First-principles data

| Crystal | Space group | Case | Functional | Remark | Bader charge on Ba for defect charge state q = 0 [e] | Bader charge on Ba for defect charge state q = -1 [e] | Bader charge on Ba for defect charge state q = -2 [e] | Bader charge on Ba for defect charge state q = -3 [e] |
|---|---|---|---|---|---|---|---|---|
| 3R-molybdenum disulphide | R3m, rhombohedral | point defect Ba_Mo | r2SCAN+rVV10 | this charge state isn't settled | 1.25 | 1.22 | 1.19 | 1.13 |